According to PBEsol ΔSCF on r2SCAN+rVV10 geometries, a surface W atom (bonded to H and 10 W, and to Si of the adsorbate; level with the adsorbate-free surface's top heavy atom; one of 2 alike) beside the adsorbed product of the step SiH2* → SiH* + H* (earlier: SiH4 dissociates at its bond to H, then the fragment gives H to the face) on clean (110) surface of tungsten (adsorbed at an areal density of 0.88/nm²) (remark: its lab check passed, but had no case like this; the product may have lower forms) has a W 4f7/2 core-level binding energy (CLBE, Fermi-level reference, aligned to one measured peak) of 31.13 eV and a W 4f7/2 core-level shift with respect to the substrate line of -0.26 eV.